Simulation summary

* rhombohedral Ca1 Eu1 H1 N1 (R$\bar{3}$m): DFT (r2SCAN) energy of formation -0.9 eV/atom